Calculated properties

Formula  Case  Theory  Remark  Thermodynamically stable charge state with EF at the 4H-SiC valence band maximum [e]  Thermodynamically stable charge state with the Fermi level at the 4H-SiC CBM [e]
interstitial H near the interface of nitrided SiO2 on 4H-SiC(11-20)  depth of 1.5 Å in amorphous SiO2 from interface 2, 1 N neighbor(s) in charge state +1, 1 Si neighbor(s) in charge state -1  r2SCAN  one site in one model; shallow levels aren't counted; its depth differs with its charge  1  -1